{"compound": "GaAl3P4", "space_group": "#215", "system": "Pb_{Al}, ordered phase of the alloy", "method": "hybrid DFT (HSE06)", "remark": "a lower state may be missing; a charge may not be stable; a further charge may be stable; this method missed its lab check", "minimum stable charge state [e]": -1}
{"compound": "In2O3 in the amorphous phase", "system": "O atom (bonded to 4 In; 3.54 Å from the defect) at two interstitial H from a split H2 (charge 0; as one H on metal and a hydroxyl; the metals nearest to either H are In at 1.7 Å, In at 2.7 Å, In at 2.8 Å, In at 2.9 Å and In at 3.2 Å)", "method": "DFT (r2SCAN)", "remark": "such values missed their lab check; a learned potential made the glass; includes a lasting rearrangement of the glass", "oxygen-17 quadrupolar coupling C_Q [MHz]": 2.43, "asymmetry parameter of the nuclear quadrupole interaction": 0.29}
{"compound": "cubic Y2O3", "space_group": "Ia-3", "system": "vanadium (V, which isn't a vacancy) on Y's site, on the Y site with 6 O neighbours at a mean 2.28 Å, net spin 0 μB at charge +2 and 1 μB at charge +1", "method": "DD-r2SCAN", "remark": "such values missed their lab check", "E_em for electron capture at q = +2 (vertical, if radiative) [eV]": 2.96, "E_abs for electron photoemission to the conduction band from q = +1 (vertical) [eV]": 5.83}
{"compound": "α-cristobalite SiO2(101) with 4.9 single silanols per nm²", "system": "band of the antisymmetric C-H stretch of CH3 bonded to C (2 modes per cell) at the reacting site after the step O-MoCl4* + AlEt3 → O-MoEtCl3* + AlEt2Cl (earlier: MoCl5 binds at O-H and loses Cl as HCl), 1.6 nm² cell", "method": "rev-vdW-DF2", "remark": "such values missed their lab check in r2SCAN+rVV10; the product may have lower forms", "harmonic vibrational frequency (intensity-weighted average) [1/cm]": 2996}
{"compound": "hydroxylated (0001) surface of α-Al2O3 at a bridging OH coverage of 15.3 nm⁻²", "system": "band of the O-H stretch of hydrogen-bonded OH bonded to two Al (the higher in wavenumber of 2 such; one mode per cell) at the reacting site after the step O-H* + (O)2MoF4* → (O)3MoF3* + HF (earlier: MoF6 binds at O-H and loses F as HF, then the grafted group loses F as HF to another O-H), lateral cell size 1.4 nm²", "method": "DFT (PBEsol)", "remark": "not checked against measurements; the product may have lower forms; rough, from few k-points", "in-plane infrared intensity I_x + I_y per cell [km/mol]": 600}
{"compound": "InP", "space_group": "#216", "system": "iron on the indium sublattice at the In-core 90° Shockley partial dislocation, Burgers vector 1/6⟨112⟩, line along ⟨110⟩, glide plane (111), core structure: glide set, with the double-period reconstruction, one defect per 16.7 Å of line", "method": "HSE06 on r2SCAN geometries", "remark": "not checked against measurements", "ground-state charge of the core-segregated defect, Fermi level 64% of the gap above the valence band edge [e]": 1, "lowest-formation-energy charge state in the bulk crystal, E_F − E_V = 64% of E_g [e]": -1, "charge transition level ε(0/-1) in the bulk, relative to the VBM [eV]": 0.62}
{"compound": "4H-SiC", "space_group": "#186", "system": "(Mg_{Si} + Cl_{C}) complex, 4H, q = +1, Cs symmetry", "method": "RPBE at r2SCAN's lattice", "remark": "the structure may be metastable in r2SCAN", "mean separation of the defect's magnesium atom from 3 neighbouring carbon atoms [Å]": 2.014}
{"compound": "a single Os adatom on Rh(110)", "method": "transition-state theory on RPBE with PBEsol's prefactor", "remark": "the same calculation in r2SCAN+rVV10 missed its lab check on barriers; functionals disagree on its spin", "adatom hop rate per path along the second-easiest diffusion direction at 25 °C [s⁻¹]": 4e-19, "adatom hop rate per path along the second-easiest diffusion direction at 100 °C [s⁻¹]": 5.6e-13, "adatom hop rate per path along the second-easiest diffusion direction at 250 °C [s⁻¹]": 5.7e-06, "adatom hop rate per path along the second-easiest diffusion direction at 400 °C [s⁻¹]": 0.043}
{"compound": "diffusion of the pair of substitutional P and a vacancy on Ru sites along the Σ3 (111)[1-10] symmetric tilt grain boundary in CsCl-type RuAl", "method": "DFT (r2SCAN)", "remark": "not checked against measurements; the defect's lowest form includes an antisite, and might come apart; a path might leave an antisite behind", "migration energy barrier in the [1-10] direction [eV]": 2.15, "migration energy barrier in the [11-2] direction [eV]": 2.15}
{"compound": "one N atom on freestanding h-BN monolayer with a 6-atom vacancy cluster (one hexagon)", "system": "at the point of landing", "method": "HSE06-D3(BJ) on r2SCAN+rVV10 geometries", "net magnetic moment [μ_B]": 1, "calculated Γ-point band gap (66-atom sheet supercell) [eV]": 2.39}
{"compound": "amorphous In-Zn-O with In:Zn = 1:5", "system": "Zn atom (bonded to 5 O; to 4 O without the defect; 3.72 Å from the defect) at an O vacancy holding one H (charge -1; as H on metal; the missing O was bonded to 2 In and 2 Zn; nearest metals Zn at 1.8 Å, In at 2.3 Å, In at 2.4 Å, Zn at 2.7 Å and Zn at 3.6 Å)", "method": "DFT (r2SCAN)", "remark": "such values missed their lab check; a learned potential made the glass; it may ionize in a larger cell; metals trap two of the electrons, and in HSE06 such forms are almost never as stable as charge +1", "QCC C_Q for Zn-67 [MHz]": 10.5, "asymmetry parameter of the nuclear quadrupole interaction": 0.40}
{"compound": "HfZrO4", "space_group": "#7", "system": "(W_{Hf} + Al_{Hf}) complex, polar orthorhombic phase, Hf and Zr in alternate (001) planes, charge +1, atom: W with 7 O at 1.84 to 2.24 Å, part of the defect", "method": "r2SCAN ΔSCF", "remark": "such values missed their lab check, which had only other elements", "W 4f core-level shift with respect to W_Hf in the +2 charge state [eV]": -0.32, "initial-state term of ΔE_B(W 4f) (reference: W on the Hf site, defect charge +2) [eV]": -0.35, "final-state component of the W 4f CLS (vs. W_Hf with q = +2) [eV]": 0.03}
{"compound": "adsorbed SiCl4 on the Ni-terminated δ-phase Ni2Si(100) slab (lattice parameters b < a < c) with a preadsorbed SiCl coverage of 3.8 nm⁻²", "system": "simulation cell of 1.05 nm² in the surface plane", "method": "rev-vdW-DF2", "q_ads (Bader) [e]": 0.01, "adsorption-induced work function change [eV]": -0.38, "harmonic ν_max of the adsorbate [1/cm]": 602}
{"compound": "amorphous In-Zn-O with In:Zn = 1:1", "system": "O atom (neighbours Zn at 2.10 Å (which has 4 O), In at 2.19 Å (5 O), Zn at 2.21 Å (5 O), In at 2.30 Å (6 O); 2.35 Å from the defect) at an O vacancy (charge +2; the missing O was bonded to 2 In and 2 Zn; nearest metals Zn at 2.1 Å, In at 2.3 Å, Zn at 2.5 Å, In at 3.0 Å and In at 3.6 Å)", "method": "r2SCAN with half a core hole", "remark": "such values missed their lab check; a learned potential made the glass; includes a lasting rearrangement of the glass", "shift in the O K-edge absorption threshold with respect to the same atom without the defect [eV]": -0.16, "defect-induced shift of the same atom's O K-edge absorption centroid [eV]": -0.58}
{"compound": "Pd2Al3", "space_group": "#164", "system": "freestanding [10-10]-oriented nanowire, 1.03 nm in diameter,, 38-atom Al22Pd16 repeat unit, axial transport at 300 K", "method": "PBEsol + non-self-consistent spin-orbit coupling on rescaled r2SCAN geometries", "remark": "not checked against measurements", "ballistic conductance G_b [G₀]": 2.79, "specific ballistic conductance G_b/A [×10¹⁵ S/m²]": 0.263, "ballistic conductance per unit area relative to bulk": 0.463, "conductivity relative to bulk at the same constant relaxation time": 0.172}
{"compound": "pristine (0001) facet of β-phase Si3N4", "system": "surface Si atom (bonded to 4 N; 0.2 Å below the adsorbate-free surface's top heavy atom) beside reacted CF4 (split into CF2 (on N) and 2 × F (on Si)), areal coverage of 0.67 per square nanometer", "method": "r2SCAN on r2SCAN+rVV10 geometries", "remark": "the surface is metastable, as it has a lower form; other products may be lower", "ground-state Bader charge of Si [e]": 3.08, "Si Bader charge (core-hole state, incl. hole charge) [e]": 3.00}